DFT results

r²SCAN+rVV10 gives the band of the C-C stretch of CH bonded to two C, Pt and Ru (mixed with the bend of CH bonded to two C, Pt and Ru; the lower in wavenumber of 2 such; 2 modes per cell) at the reacting site after the step Pt(MeCp)Me3 → C9H15Pt* + H* (Pt(MeCp)Me3 dissociates at a C-H bond of the ring's methyl) on Ru(0001) (clean) (simulation cell of 1.0 nm²) (remark: the product may have lower forms) a mean bond length ⟨r⟩ of the stretching bonds of 1.472 angstrom, an axial component of the bond's Cartesian interatomic force constant of 21.0 eV/Å² and an assigned motion's contribution to the vibrational band of 42 %.
r²SCAN+rVV10 predicts that the band of the antisymmetric Si-Cl stretch of Cl bonded to Si (one mode per cell) at the reacting site after the step N-H* + SiHCl3 → N-SiHCl2* + HCl on β-Si$_3$N$_4$(0001) with NH$_2$ and NH coverages of 6.0 and 6.0 nm⁻² (simulation cell of 1.5 nm²) (remark: the product may have lower forms) has a mean bond length ⟨r⟩ of the stretching bonds of 2.057 angstrom and an axial component of the bond's Cartesian interatomic force constant of 13.6 eV/Å².
r²SCAN+rVV10 gives the band of the Si-O stretch of O bonded to Hf and Si (mixed with the symmetric Hf-O stretch of O bonded to Hf and Si; motion of the slab's own bonds; the higher in wavenumber of 2 such; one mode per cell) at the reacting site before the step (O)2HfCl2* + H2O → (O)2HfCl(OH)* + HCl (earlier: HfCl4 binds at O-H and loses Cl as HCl, then the grafted group loses Cl as HCl to another O-H) on amorphous SiO2 with 4.1 OH per nm² (1.5 nm² cell) (remark: one small patch, and a learned potential made the glass) a mean bond length ⟨r⟩ of the stretching bonds of 1.597 angstrom, an axial component of the bond's Cartesian interatomic force constant of 27.8 eV/Å² and an assigned motion's contribution to the vibrational band of 57 %.
PBEsol predicts that the band of the symmetric Cu-O stretch of O bonded to three Cu (mixed with the antisymmetric Ru-O stretch of O bonded to three Cu and Ru; one mode per cell) at the reacting site after the step RuO4 → RuO3* + O* on Cu(111) (clean) (simulation cell of 0.9 nm²) (remark: the product may have lower forms) has a mean bond length ⟨r⟩ of the stretching bonds of 1.867 angstrom.
r²SCAN+rVV10 gives the band of the antisymmetric Ru-C stretch of CH bonded to two C and Ru (2 modes per cell) at the reacting site after the step O-H* + RuCp2 → O-Ru(C5H5)* + CpH on hydroxylated (0001) surface of α-Al$_2$O$_3$ at a bridging OH coverage of 15.3 nm⁻² (simulation cell of 1.4 nm²) (remark: the product may have lower forms) a mean bond length ⟨r⟩ of the stretching bonds of 2.105 angstrom and an axial component of the bond's Cartesian interatomic force constant of 8.8 eV/Å².
rev-vdW-DF2 predicts that the band of the antisymmetric C-H stretch of CH3 bonded to Si (6 modes per cell) at the reacting site after the step O-H* + SiMe3(NMe2) → O-SiMe3* + HNMe2 on La$_2$O$_3$(0001) (hexagonal, hydroxylated, 10.0 OH/nm²) (simulation cell of 1.2 nm²) (remark: one of several forms of this termination; the product may have lower forms) has a mean bond length ⟨r⟩ of the stretching bonds of 1.105 angstrom.
rev-vdW-DF2 predicts that the band of the O-H stretch of OH bonded to Ga and Mo (one mode per cell) at the reacting site before the step O-H* + O-MoO2Cl* → (O)2MoO2* + HCl (earlier: MoO2Cl2 binds at O-H and loses Cl as HCl) on InGaZnO$_4$ (amorphous, surface OH: 6.9 nm⁻²) (simulation cell of 1.2 nm²) (remark: one small patch, and a learned potential made the glass) has a mean bond length ⟨r⟩ of the stretching bonds of 0.973 angstrom.
rev-vdW-DF2 predicts that the band of the In-O stretch of O bonded to In and Mo (2 modes per cell) at the reacting site after the step MoO2Cl2 → MoO2Cl* + Cl* on bare In$_2$O$_3$(111) (bixbyite, Ia-3) (simulation cell of 1.8 nm²) (remark: other bonds also changed, which the equation doesn't show; the product may have lower forms) has a mean bond length ⟨r⟩ of the stretching bonds of 2.313 angstrom.
r²SCAN+rVV10 gives the band of the antisymmetric Al-N stretch of NH bonded to three Al (7 modes per cell) on AlN(10-10), with one F on each top Al and one H on each top N (simulation cell of 0.9 nm²) a mean bond length ⟨r⟩ of the stretching bonds of 1.887 angstrom and an axial component of the bond's Cartesian interatomic force constant of 9.6 eV/Å².
PBEsol predicts that the band of the symmetric Mo-O stretch of O bonded to Hf and Mo (mixed with the bend of OH bonded to two Hf; 2 modes per cell) at the reacting site after the step O-H* + MoO2Cl2 → O-MoO2Cl* + HCl on HfO$_2$ (amorphous, surface OH: 6.7 nm⁻²) (simulation cell of 1.2 nm²) (remark: one small patch, and a learned potential made the glass; the product may have lower forms) has a mean bond length ⟨r⟩ of the stretching bonds of 1.788 angstrom.
rev-vdW-DF2 predicts that the band of the C-C stretch of CH bonded to two C and Pt (the 2nd highest in wavenumber of 3 such; one mode per cell) at the reacting site after the step Pt(MeCp)Me3 → C9H15Pt* + H* (Pt(MeCp)Me3 dissociates at a C-H bond of the ring's methyl) on bare Ir(111) (1.0 nm² cell) (remark: the product may have lower forms) has a mean bond length ⟨r⟩ of the stretching bonds of 1.430 angstrom.
PBEsol gives the band of the symmetric W-F stretch of F bonded to Mo and W (one mode per cell) at the reacting site before the step WF4* → WF3* + F* (earlier: WF6 dissociates at its bond to F, then the fragment gives F to the face) on Mo(110) (clean) (simulation cell of 1.1 nm²) a mean bond length ⟨r⟩ of the stretching bonds of 1.965 angstrom.